Computed values

compound & space group & case & theory & remark & result & expt. \\
\hline
Mg$_{6}$SSe$_{5}$ & #12 & - & PBEsol & - & static dielectric constant 17 & - \\
Zr$_{3}$Hf$_{3}$C$_{4}$N$_{2}$ & #164 & substitutional sulfur impurity at the nitrogen site, 1 in 6 & PBEsol & - & density of states within about 0.4 eV of the Fermi energy 0.198 states/eV per atom & - \\
Mo$_{2}$KO$_{2}$Cl$_{7}$ & #15 & - & TM & - & maximum local spin moment 0.810 Bohr magnetons & - \\
InHg$_{10}$Ba$_{3}$ & #12 & substitutional silver impurity at the mercury site (10-fold site), 1 in 20 & r2SCAN & - & energy of substitution 0.4 eV & - \\
TiNiSi-type SnPdLa & - & - & HISS & - & density of states within about 0.4 eV of the Fermi energy 0.543 states/eV per atom & - \\
Pt$_{3}$TaCa$_{2}$Ge$_{4}$ & #21 & substitutional aluminum impurity at the germanium site (site 3 of 3), 1 in 12 & PBEsol & - & density of states within about 0.4 eV of the Fermi energy 0.451 states/eV per atom & - \\
gamma-Si3N4 & Fd-3m & Nb substituting for Si (6-fold site), 16.7% Nb & PBEsol+SOC & doubtful: the moment doesn't fit the electron count, so bands are partly filled on this k-mesh & theoretical widest DOS gap near the Fermi level E$_{F}$ 0.622 eV; theoretical occupied-unoccupied gap 0.000 eV & undoped Si3N4 (c (cubic), Fd-3m): band gap = 4.8 eV \\
Al$_{4}$Mo$_{11}$Nb & #121 & neutral niobium on the molybdenum site (site 1 of 3), 32-atom cell, from the pure elements & PBEsol & - & defect formation energy -0.1 eV & - \\